Relaxed structures from a DFT study of SiMe4 adsorbed on bare bixbyite In2O3(111)

They can include metastable forms and reference structures, such as a clean host or a free molecule. Learned potentials proposed many of the starting structures, and made any amorphous part.

A slab (C4H12In48O72Si), relaxed in r2SCAN+rVV10 with the first 40 atoms held:
137
Lattice="14.3236 0 0 -7.1618 12.4046 0 0 0 29" pbc="T T F"
O -0.072 6.263 5
O 1.769 9.211 5
O -1.705 9.331 5
O 3.417 6.011 5.369
O -3.668 6.436 5.37
O 0.243 12.359 5.369
O 10.505 0.03 5.508
O 8.788 2.981 5.468
O 1.933 3.287 5.507
O 5.347 3.3 5.468
O 7.343 6.12 5.468
O 9.039 9.083 5.508
In -0.003 8.268 5.784
In 6.966 1.944 5.857
In 9.152 5.06 5.857
In 5.36 5.396 5.857
In -1.804 5.543 5.966
In 3.259 8.071 5.965
In -1.462 11.191 5.966
In 10.611 2.016 6.104
In 3.6 2.203 6.105
In 1.517 5.307 6.093
In 7.268 8.181 6.105
In -3.327 8.433 6.094
In 1.802 11.065 6.093
In 0.326 2.225 6.333
In -5.4 11.005 6.333
In 5.066 11.575 6.333
O 1.904 0.682 6.372
O 12.775 1.308 6.37
O 6.798 10.41 6.373
O 5.116 0.781 6.595
O 11.085 4.04 6.595
O 5.277 7.579 6.595
O -0.346 4.232 6.854
O 3.665 9.989 6.854
O -3.326 10.585 6.854
O 1.596 7.308 7.069
O -1.633 7.364 7.07
O 0.03 10.133 7.069
O 7.218 2.2 7.958
O 5.45 5.05 7.958
O 8.803 5.15 7.957
O 10.518 1.813 8.234
O 3.471 2.386 8.234
O 7.487 8.202 8.233
O 1.931 4.865 8.369
O -3.914 8.296 8.366
O 1.979 11.643 8.372
O 0.309 1.988 8.467
O -5.597 11.139 8.468
O 5.284 11.677 8.47
In 2.046 0.825 8.827
In 5.348 1.291 8.753
In 12.583 1.358 8.83
In 10.528 3.985 8.752
In 5.6 7.124 8.754
In 6.855 10.216 8.839
In -0.002 4.133 8.973
In 7.157 4.134 8.972
In -3.584 10.334 8.976
In 3.581 10.335 8.976
In 1.738 6.908 9.116
In -2.05 7.445 9.12
In 0.308 10.455 9.12
In 8.717 1.144 9.191
In 3.791 4.281 9.193
In 8.968 6.977 9.185
O -0.309 6.277 9.475
O 1.881 8.991 9.482
O -1.57 9.538 9.48
O -1.935 3.399 9.58
O 5.182 9.028 9.584
O -3.251 12.378 9.579
O 6.829 0.072 9.711
O 10.848 5.876 9.704
O 3.8 6.454 9.715
O 5.511 3.115 9.989
O 8.865 3.217 9.989
O 7.092 6.066 9.986
O 1.629 0.908 10.875
O 12.726 0.958 10.88
O 7.139 10.529 10.891
O 0.34 4.037 11.095
O -3.837 10.09 11.097
O 3.495 10.682 11.098
O 9.192 7.481 11.326
O 9.043 0.691 11.354
O 3.234 4.229 11.355
O -1.915 7.579 11.54
In -0.332 6.042 11.607
O 1.539 6.964 11.588
In 2.089 9.101 11.618
In -1.763 9.666 11.619
O 0.36 10.272 11.552
In 7.051 0.089 11.837
In 10.711 6.059 11.829
In 3.706 6.254 11.844
In -3.837 12.243 11.845
In -1.521 2.96 11.854
In 5.363 9.604 11.86
In 11.062 0.195 11.983
In 1.799 2.726 11.982
In 8.637 9.473 12.011
In 8.96 2.871 12.089
In 5.167 3.21 12.09
In 7.353 6.327 12.084
In -7.16 12.403 12.161
O -1.941 4.984 12.444
O 3.815 8.239 12.444
O 6.975 2.149 12.483
O 8.971 4.968 12.484
O 5.53 5.29 12.483
O -1.881 11.591 12.45
O 3.664 1.834 12.581
O 10.904 2.257 12.582
O 6.922 8.312 12.601
O 0.067 2.007 12.949
O -5.457 11.356 12.953
O 5.392 11.461 12.951
H -3.663 8.311 13.406
H -0.627 8.348 13.817
C -3.884 8.682 14.416
H -4.062 9.761 14.36
H -0.978 9.988 14.425
C -0.866 8.937 14.712
H -2.148 5.918 14.765
H 9.52 8.202 14.765
H 0.001 8.869 15.375
Si -2.423 8.277 15.536
C -2.29 6.425 15.725
H -3.191 6.01 16.185
H -1.445 6.154 16.363
H -2.734 10.203 17.064
C -2.666 9.119 17.183
H -3.584 8.78 17.667
H -1.836 8.908 17.861

A slab (C4H12In48O72Si), relaxed in r2SCAN+rVV10 with the first 40 atoms held:
137
Lattice="14.3236 0 0 -7.1618 12.4046 0 0 0 29" pbc="T T F"
O -0.072 6.263 5
O 1.769 9.211 5
O -1.705 9.331 5
O 3.417 6.011 5.369
O -3.668 6.436 5.37
O 0.243 12.359 5.369
O 10.505 0.03 5.508
O 8.788 2.981 5.468
O 1.933 3.287 5.507
O 5.347 3.3 5.468
O 7.343 6.12 5.468
O 9.039 9.083 5.508
In -0.003 8.268 5.784
In 6.966 1.944 5.857
In 9.152 5.06 5.857
In 5.36 5.396 5.857
In -1.804 5.543 5.966
In 3.259 8.071 5.965
In -1.462 11.191 5.966
In 10.611 2.016 6.104
In 3.6 2.203 6.105
In 1.517 5.307 6.093
In 7.268 8.181 6.105
In -3.327 8.433 6.094
In 1.802 11.065 6.093
In 0.326 2.225 6.333
In -5.4 11.005 6.333
In 5.066 11.575 6.333
O 1.904 0.682 6.372
O 12.775 1.308 6.37
O 6.798 10.41 6.373
O 5.116 0.781 6.595
O 11.085 4.04 6.595
O 5.277 7.579 6.595
O -0.346 4.232 6.854
O 3.665 9.989 6.854
O -3.326 10.585 6.854
O 1.596 7.308 7.069
O -1.633 7.364 7.07
O 0.03 10.133 7.069
O 7.217 2.204 7.956
O 5.452 5.053 7.959
O 8.805 5.156 7.956
O 10.519 1.816 8.233
O 3.471 2.384 8.235
O 7.487 8.203 8.235
O 1.931 4.862 8.371
O -3.918 8.296 8.369
O 1.977 11.642 8.367
O 0.308 1.986 8.469
O -5.597 11.138 8.469
O 5.281 11.68 8.469
In 2.045 0.823 8.831
In 5.348 1.29 8.755
In 12.58 1.359 8.835
In 10.527 3.988 8.753
In 5.6 7.126 8.755
In 6.851 10.217 8.83
In -0.003 4.132 8.975
In 7.159 4.137 8.972
In -3.582 10.335 8.976
In 3.579 10.339 8.973
In 1.738 6.903 9.113
In -2.051 7.443 9.12
In 0.306 10.454 9.121
In 8.716 1.146 9.184
In 3.792 4.279 9.194
In 8.969 6.978 9.191
O -0.311 6.277 9.481
O 1.888 8.984 9.468
O -1.576 9.533 9.476
O -1.936 3.401 9.582
O 5.179 9.03 9.582
O -3.253 12.376 9.581
O 6.827 0.073 9.708
O 10.846 5.881 9.712
O 3.801 6.451 9.717
O 5.512 3.117 9.989
O 8.865 3.226 9.985
O 7.098 6.072 9.989
O 1.629 0.901 10.882
O 12.718 0.959 10.886
O 7.126 10.541 10.881
O 0.34 4.034 11.098
O -3.835 10.088 11.101
O 3.49 10.682 11.098
O 9.05 0.702 11.324
O 3.235 4.223 11.356
O 9.2 7.488 11.352
O 0.363 10.266 11.505
In -0.334 6.04 11.615
O 1.54 6.96 11.591
O -1.913 7.58 11.558
In 2.091 9.091 11.597
In -1.759 9.662 11.617
In 7.068 0.085 11.838
In 10.718 6.064 11.839
In 3.707 6.247 11.845
In -1.525 2.959 11.859
In 5.355 9.609 11.854
In -3.832 12.237 11.854
In 11.052 0.196 11.991
In 1.799 2.722 11.984
In 8.621 9.482 11.982
In 8.961 2.871 12.085
In 5.17 3.204 12.09
In 7.353 6.325 12.089
In 7.158 12.403 12.165
O -1.94 4.98 12.446
O 3.813 8.236 12.442
O -1.869 11.589 12.444
O 6.979 2.146 12.485
O 8.972 4.969 12.482
O 5.531 5.286 12.485
O 3.665 1.83 12.585
O 10.9 2.256 12.595
O 6.913 8.315 12.583
O 0.066 2.003 12.953
O -5.46 11.342 12.951
O 5.384 11.46 12.956
H 1.797 11.284 13.488
H -0.037 8.709 13.739
H -1.175 9.915 14.398
H 0.689 12.312 14.444
C 1.518 11.594 14.502
H 2.895 8.648 14.7
C -0.386 9.198 14.656
H 2.373 12.119 14.937
H -0.822 8.423 15.291
Si 1.026 10.089 15.527
C 2.497 8.951 15.675
H 2.237 8.044 16.226
H 3.315 9.44 16.21
H -0.432 11.32 17.11
C 0.44 10.669 17.201
H 1.221 11.227 17.72
H 0.159 9.824 17.834

A slab (C4H12In48O72Si), relaxed in r2SCAN+rVV10 with the first 40 atoms held:
137
Lattice="14.3236 0 0 -7.1618 12.4046 0 0 0 29" pbc="T T F"
O -0.072 6.263 5
O 1.769 9.211 5
O -1.705 9.331 5
O 3.417 6.011 5.369
O -3.668 6.436 5.37
O 0.243 12.359 5.369
O 10.505 0.03 5.508
O 8.788 2.981 5.468
O 1.933 3.287 5.507
O 5.347 3.3 5.468
O 7.343 6.12 5.468
O 9.039 9.083 5.508
In -0.003 8.268 5.784
In 6.966 1.944 5.857
In 9.152 5.06 5.857
In 5.36 5.396 5.857
In -1.804 5.543 5.966
In 3.259 8.071 5.965
In -1.462 11.191 5.966
In 10.611 2.016 6.104
In 3.6 2.203 6.105
In 1.517 5.307 6.093
In 7.268 8.181 6.105
In -3.327 8.433 6.094
In 1.802 11.065 6.093
In 0.326 2.225 6.333
In -5.4 11.005 6.333
In 5.066 11.575 6.333
O 1.904 0.682 6.372
O 12.775 1.308 6.37
O 6.798 10.41 6.373
O 5.116 0.781 6.595
O 11.085 4.04 6.595
O 5.277 7.579 6.595
O -0.346 4.232 6.854
O 3.665 9.989 6.854
O -3.326 10.585 6.854
O 1.596 7.308 7.069
O -1.633 7.364 7.07
O 0.03 10.133 7.069
O 7.222 2.197 7.956
O 5.459 5.048 7.956
O 8.809 5.152 7.959
O 10.52 1.815 8.234
O 3.472 2.383 8.233
O 7.489 8.202 8.235
O 1.929 4.867 8.367
O -3.919 8.297 8.371
O 1.979 11.646 8.369
O 0.309 1.986 8.469
O -5.598 11.14 8.469
O 5.28 11.679 8.469
In 2.046 0.825 8.834
In 5.35 1.289 8.753
In 12.582 1.359 8.831
In 10.53 3.988 8.755
In 5.602 7.124 8.755
In 6.85 10.218 8.831
In 0 4.131 8.973
In 7.162 4.132 8.972
In -3.584 10.337 8.976
In 3.577 10.335 8.975
In 1.737 6.908 9.121
In -2.055 7.444 9.114
In 0.307 10.455 9.119
In 8.718 1.144 9.191
In 3.794 4.279 9.184
In 8.969 6.977 9.194
O -0.328 6.272 9.468
O 1.879 8.999 9.476
O -1.573 9.531 9.481
O -1.934 3.4 9.582
O 5.18 9.03 9.581
O -3.251 12.377 9.582
O 6.83 0.067 9.712
O 10.846 5.883 9.717
O 3.809 6.451 9.709
O 5.521 3.11 9.985
O 8.868 3.217 9.989
O 7.103 6.068 9.989
O 1.63 0.906 10.885
O 12.725 0.958 10.882
O 7.125 10.539 10.882
O 0.342 4.037 11.098
O -3.841 10.088 11.098
O 3.49 10.678 11.101
O 3.242 4.211 11.324
O 9.044 0.689 11.352
O 9.2 7.487 11.356
O 1.544 6.954 11.505
In -0.336 6.044 11.597
O -1.907 7.586 11.589
In 2.083 9.093 11.616
In -1.766 9.669 11.615
O 0.356 10.267 11.558
In 7.052 0.086 11.839
In 10.716 6.066 11.845
In 3.699 6.236 11.839
In -1.52 2.959 11.854
In 5.349 9.601 11.854
In -3.839 12.241 11.859
In 11.06 0.193 11.983
In 1.803 2.73 11.99
In 8.617 9.481 11.983
In 8.96 2.87 12.089
In 5.165 3.204 12.085
In 7.349 6.321 12.089
In 14.321 -0.001 12.165
O -1.938 4.981 12.443
O 3.806 8.225 12.445
O -1.882 11.59 12.446
O 6.976 2.146 12.482
O 8.972 4.967 12.485
O 5.529 5.283 12.484
O 3.663 1.832 12.595
O 10.904 2.256 12.584
O 6.911 8.312 12.584
O 0.068 2.007 12.956
O -5.463 11.341 12.953
O 5.388 11.457 12.951
H 1.742 5.218 13.497
H 0.384 8.07 13.736
H 3.181 5.705 14.444
H 1.985 8.487 14.404
C 2.155 5.319 14.508
H -1.094 5.541 14.704
C 0.976 8.142 14.656
H 2.21 4.319 14.947
H 0.504 8.898 15.288
Si 1.072 6.477 15.532
C -0.633 5.736 15.679
H -0.597 4.78 16.208
H -1.301 6.398 16.236
H 2.854 7.163 17.115
C 1.862 6.715 17.205
H 1.973 5.762 17.728
H 1.258 7.37 17.836

A slab (C4H12In48O72Si), relaxed in r2SCAN+rVV10 with the first 40 atoms held:
137
Lattice="14.3236 0 0 -7.1618 12.4046 0 0 0 29" pbc="T T F"
O -0.072 6.263 5
O 1.769 9.211 5
O -1.705 9.331 5
O 3.417 6.011 5.369
O -3.668 6.436 5.37
O 0.243 12.359 5.369
O 10.505 0.03 5.508
O 8.788 2.981 5.468
O 1.933 3.287 5.507
O 5.347 3.3 5.468
O 7.343 6.12 5.468
O 9.039 9.083 5.508
In -0.003 8.268 5.784
In 6.966 1.944 5.857
In 9.152 5.06 5.857
In 5.36 5.396 5.857
In -1.804 5.543 5.966
In 3.259 8.071 5.965
In -1.462 11.191 5.966
In 10.611 2.016 6.104
In 3.6 2.203 6.105
In 1.517 5.307 6.093
In 7.268 8.181 6.105
In -3.327 8.433 6.094
In 1.802 11.065 6.093
In 0.326 2.225 6.333
In -5.4 11.005 6.333
In 5.066 11.575 6.333
O 1.904 0.682 6.372
O 12.775 1.308 6.37
O 6.798 10.41 6.373
O 5.116 0.781 6.595
O 11.085 4.04 6.595
O 5.277 7.579 6.595
O -0.346 4.232 6.854
O 3.665 9.989 6.854
O -3.326 10.585 6.854
O 1.596 7.308 7.069
O -1.633 7.364 7.07
O 0.03 10.133 7.069
O 7.216 2.199 7.957
O 5.448 5.048 7.957
O 8.805 5.151 7.957
O 10.519 1.815 8.234
O 3.47 2.382 8.235
O 7.487 8.202 8.233
O 1.933 4.864 8.367
O -3.914 8.295 8.366
O 1.979 11.644 8.371
O 0.309 1.985 8.468
O -5.597 11.136 8.47
O 5.281 11.679 8.469
In 2.045 0.822 8.829
In 5.347 1.289 8.753
In 12.581 1.36 8.831
In 10.529 3.99 8.758
In 5.599 7.123 8.754
In 6.85 10.216 8.83
In -0.001 4.132 8.972
In 7.157 4.133 8.971
In -3.582 10.332 8.975
In 3.579 10.335 8.976
In 1.738 6.907 9.115
In -2.051 7.441 9.123
In 0.308 10.457 9.118
In 8.717 1.146 9.189
In 3.79 4.279 9.192
In 8.969 6.975 9.185
O -0.308 6.274 9.472
O 1.878 8.992 9.482
O -1.569 9.541 9.475
O -1.933 3.4 9.58
O 5.18 9.028 9.582
O -3.253 12.374 9.58
O 6.83 0.071 9.71
O 10.845 5.879 9.721
O 3.799 6.453 9.715
O 5.51 3.113 9.989
O 8.863 3.217 9.986
O 7.088 6.064 9.983
O 1.627 0.899 10.881
O 12.724 0.961 10.882
O 7.126 10.541 10.882
O 0.341 4.033 11.094
O -3.833 10.083 11.103
O 3.493 10.684 11.098
O 9.18 7.491 11.317
O 9.043 0.694 11.352
O 3.233 4.225 11.353
O -1.902 7.583 11.53
In -0.334 6.04 11.605
O 1.54 6.961 11.586
In 2.088 9.098 11.617
In -1.753 9.664 11.612
O 0.363 10.272 11.563
In 7.053 0.093 11.836
In 3.704 6.252 11.843
In -3.837 12.239 11.847
In -1.524 2.966 11.856
In 10.708 6.085 11.86
In 5.354 9.607 11.859
In 11.06 0.199 11.982
In 1.798 2.723 11.982
In 8.617 9.477 11.977
In 8.958 2.878 12.086
In 5.165 3.209 12.089
In 7.348 6.327 12.081
In 14.322 -0.001 12.165
O -1.939 4.987 12.447
O 3.812 8.238 12.445
O -1.88 11.595 12.437
O 6.975 2.151 12.483
O 8.963 4.971 12.477
O 5.526 5.289 12.484
O 3.661 1.83 12.583
O 10.901 2.26 12.584
O 6.913 8.315 12.593
O 0.066 2.005 12.951
O -5.456 11.336 12.955
O 5.389 11.463 12.952
H -3.748 8.088 13.514
H -1.295 10.028 14.204
H -3.119 6.63 14.35
H -0.724 8.331 14.289
C -3.688 7.56 14.474
H 9.622 7.312 14.799
C -1.149 9.163 14.862
H -4.116 10.684 15.069
H -0.4 9.466 15.598
Si -2.772 8.683 15.685
C -3.804 10.2 16.001
H -4.713 9.95 16.553
H -3.253 10.938 16.59
H -1.812 6.847 17.052
C -2.432 7.724 17.25
H -3.358 7.378 17.712
H -1.908 8.343 17.982

A slab (C4H12In48O72Si), relaxed in r2SCAN+rVV10 with the first 40 atoms held:
137
Lattice="14.3236 0 0 -7.1618 12.4046 0 0 0 29" pbc="T T F"
O -0.072 6.263 5
O 1.769 9.211 5
O -1.705 9.331 5
O 3.417 6.011 5.369
O -3.668 6.436 5.37
O 0.243 12.359 5.369
O 10.505 0.03 5.508
O 8.788 2.981 5.468
O 1.933 3.287 5.507
O 5.347 3.3 5.468
O 7.343 6.12 5.468
O 9.039 9.083 5.508
In -0.003 8.268 5.784
In 6.966 1.944 5.857
In 9.152 5.06 5.857
In 5.36 5.396 5.857
In -1.804 5.543 5.966
In 3.259 8.071 5.965
In -1.462 11.191 5.966
In 10.611 2.016 6.104
In 3.6 2.203 6.105
In 1.517 5.307 6.093
In 7.268 8.181 6.105
In -3.327 8.433 6.094
In 1.802 11.065 6.093
In 0.326 2.225 6.333
In -5.4 11.005 6.333
In 5.066 11.575 6.333
O 1.904 0.682 6.372
O 12.775 1.308 6.37
O 6.798 10.41 6.373
O 5.116 0.781 6.595
O 11.085 4.04 6.595
O 5.277 7.579 6.595
O -0.346 4.232 6.854
O 3.665 9.989 6.854
O -3.326 10.585 6.854
O 1.596 7.308 7.069
O -1.633 7.364 7.07
O 0.03 10.133 7.069
O 7.235 2.204 7.957
O 5.441 5.044 7.968
O 8.791 5.132 7.95
O 10.512 1.816 8.229
O 7.489 8.206 8.247
O 3.472 2.37 8.252
O 1.935 4.866 8.377
O -3.91 8.313 8.416
O 1.972 11.634 8.386
O 0.313 1.982 8.498
O -5.58 11.129 8.497
O 5.289 11.678 8.482
In 5.384 1.307 8.717
In 10.529 3.979 8.738
In 2.04 0.822 8.788
In 12.564 1.38 8.767
In 5.591 7.127 8.757
In 6.851 10.223 8.8
In 7.151 4.128 8.976
In -0.002 4.152 8.97
In -3.569 10.326 8.978
In 3.572 10.335 8.983
In 1.752 6.917 9.108
In 8.972 6.931 9.126
In -2.03 7.455 9.136
In 0.28 10.452 9.125
In 8.722 1.145 9.181
In 3.791 4.28 9.196
O -0.287 6.29 9.499
O 1.863 9 9.515
O -3.228 12.371 9.528
O -1.93 3.406 9.585
O 5.22 9.054 9.632
O -1.62 9.577 9.597
O 6.83 0.071 9.724
O 10.871 5.861 9.673
O 3.8 6.468 9.739
O 5.514 3.095 10.006
O 8.87 3.226 9.999
O 7.081 6.057 9.989
O 12.632 0.985 10.828
O 1.678 0.796 10.944
O 7.21 10.589 10.926
O 0.335 4.021 11.103
O 3.497 10.68 11.125
O 9.069 0.711 11.335
O 9.215 7.401 11.252
O 3.244 4.206 11.359
O -3.936 10.255 11.358
O -1.942 7.558 11.522
In 3.572 0 11.642
In -0.313 6.05 11.63
O 1.557 6.955 11.647
In 2.088 9.089 11.653
O 0.363 10.258 11.656
In 7.126 0.087 11.845
In -1.557 2.994 11.835
In 10.742 6.009 11.795
In 8.604 9.292 11.787
In -1.742 9.636 11.786
In 14.183 0.089 11.943
In 3.692 6.248 11.87
In 5.34 9.593 11.867
In 11.025 0.193 12.01
In 1.798 2.737 11.985
In 8.969 2.879 12.099
In 5.199 3.224 12.106
In 7.346 6.256 12.082
O -1.829 11.655 12.437
O 6.995 2.146 12.521
O -1.911 4.987 12.493
O 8.996 4.971 12.514
O 5.519 5.289 12.53
O 3.828 8.239 12.483
O 3.664 1.85 12.634
O 10.91 2.252 12.622
O 6.946 8.296 12.573
O 0.058 1.961 12.904
O 5.44 11.471 12.924
H -3.761 8.225 13.896
O -1.979 9.271 14.134
H 0.379 10.838 14.113
H -2.309 7.23 14.183
C -2.82 8.155 14.455
H 3.989 0.005 14.592
H -0.288 12.392 14.674
C -0.129 11.343 14.939
H -4.159 11.065 15.206
Si -1.752 10.498 15.306
C -3.23 11.627 15.35
H -3.056 8.131 15.518
H 0.535 11.31 15.806
H -3.306 12.112 16.327
H -0.876 8.813 16.924
C -1.595 9.635 16.957
H -2.537 9.252 17.353
H -1.221 10.363 17.683

A slab (C4H12In48O72Si), relaxed in r2SCAN+rVV10 with the first 40 atoms held:
137
Lattice="14.3236 0 0 -7.1618 12.4046 0 0 0 29" pbc="T T F"
O -0.072 6.263 5
O 1.769 9.211 5
O -1.705 9.331 5
O 3.417 6.011 5.369
O -3.668 6.436 5.37
O 0.243 12.359 5.369
O 10.505 0.03 5.508
O 8.788 2.981 5.468
O 1.933 3.287 5.507
O 5.347 3.3 5.468
O 7.343 6.12 5.468
O 9.039 9.083 5.508
In -0.003 8.268 5.784
In 6.966 1.944 5.857
In 9.152 5.06 5.857
In 5.36 5.396 5.857
In -1.804 5.543 5.966
In 3.259 8.071 5.965
In -1.462 11.191 5.966
In 10.611 2.016 6.104
In 3.6 2.203 6.105
In 1.517 5.307 6.093
In 7.268 8.181 6.105
In -3.327 8.433 6.094
In 1.802 11.065 6.093
In 0.326 2.225 6.333
In -5.4 11.005 6.333
In 5.066 11.575 6.333
O 1.904 0.682 6.372
O 12.775 1.308 6.37
O 6.798 10.41 6.373
O 5.116 0.781 6.595
O 11.085 4.04 6.595
O 5.277 7.579 6.595
O -0.346 4.232 6.854
O 3.665 9.989 6.854
O -3.326 10.585 6.854
O 1.596 7.308 7.069
O -1.633 7.364 7.07
O 0.03 10.133 7.069
O 7.222 2.196 7.969
O 5.5 5.074 7.999
O 8.806 5.122 7.959
O 3.484 2.374 8.248
O 7.469 8.194 8.234
O 10.528 1.826 8.253
O 1.942 4.867 8.371
O -3.912 8.286 8.377
O 1.974 11.647 8.367
O 0.304 1.994 8.48
O -5.596 11.136 8.492
O 5.306 11.67 8.496
In 2.043 0.829 8.82
In 5.356 1.274 8.751
In 12.582 1.366 8.832
In 10.538 3.998 8.788
In 5.583 7.139 8.751
In 6.877 10.213 8.855
In 0.006 4.134 8.97
In 7.163 4.113 8.992
In 8.961 6.938 9.035
In -3.576 10.337 8.968
In 3.568 10.351 8.955
In 1.745 6.912 9.098
In -2.036 7.437 9.139
In 0.303 10.457 9.11
In 8.722 1.142 9.191
In 3.796 4.27 9.191
O -0.297 6.27 9.499
O 1.877 8.993 9.5
O -1.571 9.536 9.487
O -1.943 3.434 9.62
O 5.182 9.048 9.585
O -3.254 12.369 9.607
O 6.833 0.062 9.731
O 3.807 6.449 9.729
O 10.717 5.973 9.88
O 5.526 3.116 10.013
O 8.866 3.23 10.004
O 7.201 6.166 10.094
O 1.612 0.869 10.881
O 12.752 0.943 10.89
O 7.211 10.282 10.991
O 0.348 4.017 11.098
O -3.85 9.993 11.081
O 3.486 10.706 11.09
O 3.23 4.186 11.336
O 9.06 0.701 11.353
O -1.841 7.565 11.547
In -0.282 6.022 11.64
In 2.095 9.101 11.628
In -1.739 9.649 11.623
O 0.37 10.27 11.616
O 1.574 6.966 11.655
In 3.647 6.217 11.848
In 5.309 9.642 11.763
In -3.812 12.252 11.828
In 7.067 0.075 11.861
In -1.504 2.966 11.883
In 11.073 0.208 11.986
In 1.789 2.707 11.99
In -3.51 6.111 12.02
In 8.983 2.849 12.088
In 5.138 3.138 12.106
In 0.022 0 12.18
In 7.256 6.051 12.187
In 8.767 9.506 12.201
O 3.887 8.234 12.378
O -1.893 11.572 12.437
O 6.99 2.15 12.507
O -1.863 4.978 12.545
O 9.023 5.005 12.455
O 3.634 1.807 12.622
O 10.924 2.259 12.607
O 5.428 5.22 12.609
O 7.024 8.111 12.932
O 5.427 11.424 12.937
O 0.07 1.989 12.976
O -5.411 11.403 13.002
O -4.397 7.842 13.063
H -3.363 9.354 14.099
H -2.616 7.747 14.163
C -3.575 8.277 14.156
Si 6.858 8.087 14.634
H 4.571 7.136 14.815
H 8.688 6.367 14.892
H 4.514 8.901 14.853
H 7.083 5.639 15.042
H 7.012 10.505 15.02
H -4.076 8.089 15.11
H -5.686 9.85 15.108
C 5.082 8.028 15.178
C 7.679 6.53 15.271
C 7.595 9.639 15.346
H 5.074 8.003 16.272
H 7.734 6.583 16.363
H 7.514 9.579 16.436
